First-principles data

crystal; symmetry; theory; result
MgAl2SiN4; I-42m; full matrix elements in PBEsol, on HSE06's bands; hole mobility μh (full matrix elements) 11 cm²/Vs
RhPd2Be3; P-3m1; DFT (r2SCAN); formation energy -0.7 eV per atom